Computed values

compound  space group  system  method  calculated band gap [eV]
hexagonal Zr6GeBi2 (10-10) surface  P-62m, no. 189  slab thickness = 19.8 Å  HISS  0.0